GW (G₀W₀@r²SCAN) gives AlAs4GaIn3Sb (Cm, no. 8) a calculated band gap of 0.70 eV.
SG4 predicts that MgSe2Zr (P63/mmc, no. 194) has a calculated band gap of 0.26 eV.
SG4 predicts that the Se3SiY4 (100) surface (I4/mmm, no. 139) (film thickness 14.3 Å) has a calculated band gap of 0.00 eV.
PBEsol+DMFT predicts that Ir4Mo5Rh (P4/mmm, no. 123) has a calculated band gap of 0.00 eV.
N12-SX predicts that a (100) film of PtSiS (about 9 Å thick, with O for the outermost S) has a calculated band gap of 0.85 eV.
hybrid DFT (HSE06) predicts that the In3RhSn2Sr3 (10-10) surface (P-62m, no. 189) (film thickness 6.7 Å) has a calculated band gap of 0.00 eV.
HSE06+D3 predicts that an ultrathin sheet of BrI3Mg2 (Pm, no. 6) (N = 2 layers) has a calculated band gap of 4.60 eV.
MS-PBEl gives the Mo2NbTi (110) surface (Fm-3m, no. 225) (film thickness 8.9 Å) a calculated band gap of 0.00 eV.
hybrid DFT (HSE06) gives the Ge4MoW (110) surface (P4/mmm, no. 123) (film thickness 9.3 Å) a calculated band gap of 0.00 eV.
hybrid DFT (HSE06) predicts that the (11-20) surface of Mg2Y3In (P-3m1) (10.6 Å film) has a calculated band gap of 0.00 eV.
hybrid DFT (HSE06) predicts that the Nb2O8TiW (010) surface (Cmmm, no. 65) (film thickness 10.3 Å) has a calculated band gap of 0.00 eV.
hybrid DFT (HSE06) gives the AlCuIrRu (110) surface (P4mm, no. 99) (film thickness 6.1 Å) a calculated band gap of 0.00 eV.
ωB97X predicts that AlBaNbO5 (C2/c, no. 15) has a calculated band gap of 9.67 eV.
evGW0@r²SCAN gives Al5La3O14Sn (P321, no. 150) a calculated band gap of 6.68 eV.
hybrid DFT (HSE06) gives CoNi2Al4 (R-3m) a calculated band gap of 0.00 eV.
r²SCAN+SOC predicts that the Sc3Zr (110) surface (P4/mmm, no. 123) (film thickness 9.0 Å) has a calculated band gap of 0.00 eV.
r²SCAN+SOC predicts that the AsSc4Te4 (010) surface (C2/m, no. 12) (film thickness 4.0 Å) has a calculated band gap of 0.00 eV.
DFT-LDA gives the (101) surface of CuAl2Se4 (I-42m) (14.3 Å film) a calculated band gap of 0.00 eV.
DFT (PBEsol) predicts that CuInPdTi (F-43m, no. 216) has a calculated band gap of 0.00 eV.
DFT (r2SCAN) gives the MgTaTi (110) surface (P4/nmm, no. 129) (film thickness 6.9 Å) a calculated band gap of 0.00 eV.
DFT (PBEsol) gives CrRu3 (Imm2) a calculated band gap of 0.00 eV.
hybrid DFT (HSE06) gives the Co2NiW (100) surface (I4/mmm, no. 139) (film thickness 7.2 Å) a calculated band gap of 0.00 eV.
hybrid DFT (HSE06) predicts that the Au3BiMg2 (110) surface (P4/mmm, no. 123) (film thickness 4.7 Å) has a calculated band gap of 0.00 eV.
TM predicts that Cu5InZn4 (P4/mmm, no. 123) has a calculated band gap of 0.00 eV.
r²SCAN+rVV10 gives the (110) surface of Ru2CoNi2Al5 (P4mm) (6.2 Å film) a calculated band gap of 0.00 eV.
hybrid DFT (HSE06) gives Y4CoNi3Sn2 (Cm) a calculated band gap of 0.00 eV.
DFT (PBEsol) predicts that the BiLa2N (100) surface (P4/nmm, no. 129) (film thickness 4.8 Å) has a calculated band gap of 0.64 eV.
hybrid DFT (HSE06) predicts that Ta4Mo3Ir (Pmmm) has a calculated band gap of 0.00 eV.
TASK predicts that potassium hydrogen selenite (P-1, no. 2) has a calculated band gap of 5.71 eV.
HSEsol gives AgSb (P21/m, no. 11) a calculated band gap of 0.00 eV.
rVV10 gives an ultrathin sheet of Bi2GeS2Te2 (R3m, no. 160) (1L) a calculated band gap of 0.56 eV.
N12-SX predicts that a (110)-oriented film of HgS2Zn (about 8 Å thick, orientation given in the ordered crystal's axes, with tellurium in place of the outermost sulfur) has a calculated band gap of 2.40 eV.